C4 Si1 Ta2 Ti1 (space group P3m1, no. 156) by PBEsol+DMFT => largest screened d-shell local moment in the paramagnetic phase 0.101 μ_B, maximum instantaneous local moment of a d shell 1.476 μ_B, quasiparticle mass renormalization 1.048
Pt1 Ru1 Ta2 (space group Cmmm, no. 65), +1.6% uniaxial strain along [001] by PBEsol+DMFT => largest screened d-shell local moment in the paramagnetic phase 0.000 μ_B, maximum instantaneous local moment of a d shell 1.487 μ_B, quasiparticle mass renormalization 1.025
Co1 Ni2 Pt2 Rh1 (space group Cm, no. 8) by PBEsol+DMFT => largest screened d-shell local moment in the paramagnetic phase 1.428 μ_B, maximum instantaneous local moment of a d shell 1.849 μ_B, quasiparticle mass renormalization 2.289
Cr3AlB4 (space group Pmmm) by PBEsol+DMFT => largest screened d-shell local moment in the paramagnetic phase 0.281 μ_B, maximum instantaneous local moment of a d shell 1.868 μ_B, quasiparticle mass renormalization 1.308
C2 Fe1 Sc1 (space group Amm2, no. 38), +1.6% biaxial strain in the (001) plane, other dimensions held by PBEsol+DMFT => largest screened d-shell local moment in the paramagnetic phase 0.560 μ_B, maximum instantaneous local moment of a d shell 1.806 μ_B, quasiparticle mass renormalization 1.565
PtNi3Al4 (space group Im-3m) by PBEsol+DMFT => largest screened d-shell local moment in the paramagnetic phase 0.042 μ_B, maximum instantaneous local moment of a d shell 0.935 μ_B, quasiparticle mass renormalization 1.139
Cr1 Hf2 N4 Zr1 (space group Pmmm, no. 47) by PBEsol+DMFT => largest screened d-shell local moment in the paramagnetic phase 2.753 μ_B, maximum instantaneous local moment of a d shell 3.051 μ_B
MnFe3Al2 (space group Cmmm), at 8 GPa by PBEsol+DMFT => largest screened d-shell local moment in the paramagnetic phase 1.653 μ_B, maximum instantaneous local moment of a d shell 2.427 μ_B, quasiparticle mass renormalization 2.629
RuCrP2 (space group Pmc21) by PBEsol+DMFT => largest screened d-shell local moment in the paramagnetic phase 0.638 μ_B, maximum instantaneous local moment of a d shell 1.995 μ_B, quasiparticle mass renormalization 1.581
Co3 Fe1 Pt1 (space group P2$_1$/m, no. 11) by PBEsol+DMFT => largest screened d-shell local moment in the paramagnetic phase 2.137 μ_B, maximum instantaneous local moment of a d shell 2.555 μ_B
Al1 C2 Nb2 Ti1 (space group P6$_3$/mmc, no. 194) by PBEsol+DMFT => largest screened d-shell local moment in the paramagnetic phase 0.061 μ_B, maximum instantaneous local moment of a d shell 1.685 μ_B, quasiparticle mass renormalization 1.071
Ni1 Pt1 Te10 (space group C2/m, no. 12), +2% biaxial strain in the (001) plane, other dimensions held by PBEsol+DMFT => largest screened d-shell local moment in the paramagnetic phase 0.116 μ_B, maximum instantaneous local moment of a d shell 1.026 μ_B, quasiparticle mass renormalization 1.068